Within GFN1-xTB (tight binding), orthorhombic AlB₆N₇ (#42) (4 GPa) is found to have a directionally averaged hole effective mass (harmonic mean) of 3.370 m0.

hexagonal ZrSiC₂ (#186) was studied in PBE+SOC, where its directionally averaged hole effective mass (harmonic mean) equals 0.233 m0.

trigonal LaScAl₂O₆ (#164) was studied in DFT (PBE), where its directionally averaged hole effective mass (harmonic mean) equals 1.740 m0.

Within revPBE, orthorhombic ZnGeN₂ (-1.5% (001) biaxial strain) is found to have a directionally averaged hole effective mass (harmonic mean) of 0.495 m0.

rhombohedral LiBiO₃ (#167) (-1% (0001) biaxial strain) was studied in DFT (PBEsol) (remark: doubtful), where its directionally averaged hole effective mass (harmonic mean) equals 2.748 m0.

paraelectric SbSI (#62) (under uniaxial strain of -1.2% in the [010] direction) was studied in r2SCAN+D3(BJ) (remark: doubtful), where its directionally averaged hole effective mass (harmonic mean) equals 0.589 m0.

monoclinic Ga₅Al₃N₈ (#8) was studied in DFT (PBEsol), where its directionally averaged hole effective mass (harmonic mean) equals 0.550 m0.

InGa2AlO6 (R3) was studied in PBE+D3 (remark: doubtful), where its directionally averaged hole effective mass (harmonic mean) equals 1.615 m0.